compound & symmetry & functional & result \\
\hline
RhCu$_2$Zn$_4$ & I4/mmm, no. 139 & PET-OMat-S (machine-learned potential) & stiffness matrix element C44 74.38 GPa; Voigt-Reuss-Hill Poisson ratio ν$_{VRH}$ 0.302; v$_L$ (polycrystal) 4.726 km/s; S-wave velocity of the polycrystalline material 2.518 km/s; θ$_D$ from elastic constants 341.3 K \\
NbAl & Cmcm, no. 63 & hybrid DFT (HSE06) & theoretical electronic band gap 0.00 eV \\